With DFT (r2SCAN), we obtain for Nb2B (space group I4/mcm) (plane: (0 0 1), along: 1 0 0) a τ_ideal on (001) along [100] of 27.2 GPa and a shear strain γ at the maximum of the stress–strain curve of 30 %. With DFT (r2SCAN), we obtain for IrOs4WSc2B2 (space group P4/mbm) (plane: (0 0 1), along: 1 0 0) a τ_ideal on (001) along [100] of 26.1 GPa and a shear strain γ at the maximum of the stress–strain curve of 20 %. With DFT (r2SCAN), we obtain for Ta4O5 (space group P42/nmc) (plane: (0 0 1), along: 1 0 0) a τ_ideal on (001) along [100] of 21.0 GPa and a shear strain γ at the maximum of the stress–strain curve of 18 %. With DFT (r2SCAN), we obtain for AlCoNiO4 (space group I-42d) (plane: (0 0 1), along: 1 0 0) a τ_ideal on (001) along [100] of 24.7 GPa and a shear strain γ at the maximum of the stress–strain curve of 21 %. Calculations on TaO (tantalum monoxide) (space group Pm-3m) (plane: (0 0 1), along: 1 0 0) with DFT (r2SCAN) yield a τ_ideal on (001) along [100] of 34.0 GPa and a shear strain γ at the maximum of the stress–strain curve of 30 %. Calculations on tetragonal Fe2B (space group I4/mcm) (plane: (0 0 1), along: 1 0 0) with DFT (r2SCAN) yield a τ_ideal on (001) along [100] of 29.1 GPa and a shear strain γ at the maximum of the stress–strain curve of 30 %. With DFT (r2SCAN), we obtain for Be2B (space group I4/mcm) (plane: (0 0 1), along: 1 0 0) a τ_ideal on (001) along [100] of 20.6 GPa and a shear strain γ at the maximum of the stress–strain curve of 20 %. Calculations on Ta9Ba8O27 (space group P4/mmm) (plane: (0 0 1), along: 1 0 0) with DFT (r2SCAN) yield a τ_ideal on (001) along [100] of 22.8 GPa and a shear strain γ at the maximum of the stress–strain curve of 24 %.